Simulation summary

GGA-PBEsol predicts that ordered Ba0.5Ca0.5TiO3 [P4/mmm] (under uniaxial strain of +1% in the [110] direction, other dimensions fixed) has a computed E_g (direct) of 2.030 eV.